| compound | space group | case | theory | remark | result |
|---|---|---|---|---|---|
| rhombohedral TiSn3O6 | R3 | - | DFT-HSE06 | - | assured valence-band density of states effective mass at the HSE06 level 0.50 m₀ |
| tetragonal NdHf3S6 | I4_1/amd | (001) surface plane | r2SCAN+rVV10 | - | specific surface energy 0.70 J m-2 |
| Mg2HfB6 | Cmmm | - | DFT-PBEsol | - | ρ(300 K) for 8 nm × 8 nm wire 19.0 μΩ-cm |
| orthorhombic lanthanum tantalum oxynitride (LaTaON2) | Pna2_1 | - | rev-vdW-DF2 | - | volume per atom 13.3 Å^3/atom |
| rhombohedral TlAlO2 | R32 | - | r2SCAN+rVV10 | - | formation energy from the elements -2.38 eV atom⁻¹ |
| triclinic Y8Cu7MgO20 | P1 | - | r2SCAN+U | - | density 5.28 g/cm³; energy relative to competing phases 30 meV per atom |
| cubic MgCu3H | Pm-3m | - | DFT-r2SCAN | - | volume per atom 10.9 Å^3/atom |
| hexagonal MgCu2 | P6_3/mmc | (10-10) surface plane | PET-MAD, on structures that it relaxed and DFT didn't | on (10−10), O next to Mg, H to Cu | dissociation barrier of adsorbed H2O (MLIP, on MLIP-relaxed structures) 0.37 eV; energy of the H2O dissociation transition state, optimised and evaluated with a machine-learned interatomic potential -0.50 eV |